Compound; Symmetry; Case; Method; Remark; Result
fluorinated monoclinic HfO2(-111), with 18.3 F per nm²; -; "reaction Hf(CF3COO)* + F* + CF3COOH(g) → Hf(CF3COO)2* + HF(g) at a top Hf atom (originally bonded to 6 F; already out on the surface, 6.3 Å from its lattice site), in a rebuilt form of the surface, 1.31 nm² cell"; rev-vdW-DF2//r2SCAN+rVV10; "not checked against measurements; the surface has many rebuilt forms, and lower ones may exist; the surface is metastable, as it has a lower form"; ΔE_uptake of the ligand -0.28 eV
amorphous In-Zn oxide (In:Zn = 5:1); -; O atom (bonded to 2 In and 2 Zn at 1.97 to 2.16 Å), defect-free, quenched sample 4; r2SCAN; "such values missed their lab check; a learned potential made the glass"; "electric quadrupole coupling constant C_Q of the O-17 nucleus -1.43 MHz; η (EFG) 0.50"
ZnSe; -; B on the Se site (B_{Se}); DD-RSH-CAM; -; "r_min(B–Se), charge state q = +3 1.98 angstrom; boron displacement from the lattice site in the +3 charge state 2.38 angstrom"
corundum-type Ga2O3; -; Zn on the Ga site (Zn_{Ga}), defect conc. 1E20/cm3, q = +1, 2 unpaired e⁻, excl. free-carrier scattering; HSE06 (partly with r2SCAN force constants) + T-matrix and Boltzmann transport; "the same calculation in r2SCAN missed its lab check on dopants that give free carriers; the defect's scattering is probably a little low; leaves out scattering by the defect's spin or reorientation; the change in the bonds probably reaches beyond the atoms calculated"; "phonon thermal conductivity normal to the c-axis at 300 K 12.2 W m-1 K-1; c-axis lattice thermal conductivity κ_L at 300 K 13.3 W m-1 K-1"
a-In–Ga–Zn–O with cation ratio In:Ga:Zn = 1:3:6; -; "O atom (bonded to 1 Ga and 3 Zn; 3.71 Å from the defect) at an O vacancy with one H 3.6 Å away (charge -1; as H on metal; the missing O was bonded to 4 Zn; the metals nearest to the vacant site are Zn at 1.6 Å, In at 1.6 Å, Zn at 1.9 Å, Zn at 3.3 Å and Zn at 3.5 Å)"; HSE06 on r2SCAN geometries; "such values missed their lab check; a learned potential made the glass; metals trap two of the electrons, and in HSE06 such forms are almost never as stable as charge +1"; electric quadrupole coupling constant C_Q of the O-17 nucleus 2.60 MHz
InP; -; Na interstitial (Na_{i}), q = +1, n_def = 1 × 10²⁰ cm⁻³, no scattering by free carriers; r2SCAN + T-matrix and Boltzmann transport; "this method missed its lab check on dopants that give free carriers; the defect's scattering is probably a little low"; "κ_L (300 K, boundary MFP 20 nm) 3.70 W m-1 K-1; κ_L (300 K, boundary MFP 100 nm) 8.58 W m-1 K-1; κ_L (300 K, boundary MFP 1000 nm) 19.6 W m-1 K-1"
α-quartz SiO2; P3221; F on O's site next to a vacancy of O, net spin 1 μB at charge +2 and 0 μB at charge +1, in a metastable form at charge +1; HISS; "one charge is never the lowest (negative U); the pair isn't bound at some charges; such values missed their lab check"; "photon energy of vertical emission on electron capture at charge +2, if radiative 3.77 eV; vertical absorption energy for exciting an electron from the defect at charge +1 to the conduction band 7.51 eV; vertical optical emission energy, defect to valence band, charge +1 before capture 1.46 eV; vertical absorption energy for exciting a valence band electron to the defect at charge +2 5.20 eV"
the gas-phase abstraction Rh(acac)3 + CH3 → Rh(CH3C(O)CHC(CH2)O)(acac)2 + CH4; -; acac: acetylacetonate; ωB97M-V//ωB97X-D3(BJ); this method missed its lab check on activation energies; activation enthalpy at 298 K relative to the separated reactants on the doublet surface 37.6 kJ/mol
clean (0001) face of Al2O3 in the alpha phase; -; "surface Al atom (bonded to 6 O; 0.7 Å below the adsorbate-free surface's top heavy atom) beside reacted SF4 (split into F3S (on O) and F (on Al)), adsorbed at a surface density of 0.73 × 10¹⁴ per cm²"; r2SCAN ΔSCF on r2SCAN+rVV10 geometries; "its lab check passed, but had no case like this; its calibration, in a metal, may not carry over; other products may be lower"; Al 2p3/2 binding energy (referenced to the vacuum level of the adsorbate-free surface, calibrated to one measured line) 78.52 eV
Si(100)-(2×1), with one H on each dimer atom, then modified (added HCl: 5.1 per nm²); -; recoil ejection of SiH3 from the surface, kick along the outward normal to the group SiH3 as a whole, which has 1 Si-Si bond to the surface and whose Si lies 2.39 Å below the highest atom, 1.18 nm² cell at 0 K; HSE06 on r2SCAN geometries; the same calculation in r2SCAN missed its lab check on differences between elements' cohesive energies; frozen-fragment dissociation energy for loss of neutral SiH3 2.79 eV
tetragonal polymorph of ZrO2 (P42/nmc) with 6.25% of its cation sites taken by La and 6.25% by V; -; stress-free, Zr28La2V2O64 SQS supercell, one configuration; PBEsol; the same calculation in r2SCAN+rVV10 missed its lab check; ΔE relative to the monoclinic phase -10.5 meV per formula unit
interstitial H in amorphous In-Sn-Zn oxide (In:Sn:Zn = 3:1:2); -; -; HSE06; "a learned potential made the glass; not checked against measurements; the RPA puts such levels lower in energy; some of its traps are shallow in r2SCAN, and may ionise in a larger cell"; "standard deviation of the ε(+1/-1) transition level across defect sites 0.15 eV; σ of ε(+1/-1) over sites, after any downhill hop at each charge 0.14 eV"